Computed values

ordered MgBr0.5I1.5 (space group Pm), uniaxial [010] strain of -3%
functional: MACE-MPA-0+D3(BJ) (machine-learned potential)
remark: without LO-TO splitting
highest-frequency Γ mode without LO–TO splitting: 280 cm-1

ordered Ba0.25Ca0.75Ge2 (space group R32), uniaxial [0001] strain of -4.5%
functional: PBEsol
remark: without LO-TO splitting
highest-frequency Γ mode without LO–TO splitting: 255 cm-1

Cr2MoNb2Ta (space group Cmmm)
functional: HSE12
remark: without LO-TO splitting
highest-frequency Γ mode without LO–TO splitting: 285 cm-1

L21 Au2InY
functional: HSE06
remark: without LO-TO splitting
highest-frequency Γ mode without LO–TO splitting: 152 cm-1

Al5As3Bi2 (space group R3m), at the lattice parameters of Al5As3Sb2
functional: r2SCAN
remark: without LO-TO splitting
highest-frequency Γ mode without LO–TO splitting: 387 cm-1

Br6CdCs2Mg (space group Fm-3m)
functional: PBEsol
remark: without LO-TO splitting
highest-frequency Γ mode without LO–TO splitting: 218 cm-1

Ta2Li (space group P21/m)
functional: HSE06
remark: without LO-TO splitting
highest-frequency Γ mode without LO–TO splitting: 387 cm-1

BaGeO6Te (space group P-6c2)
functional: vdW-DF2
remark: without LO-TO splitting
highest-frequency Γ mode without LO–TO splitting: 646 cm-1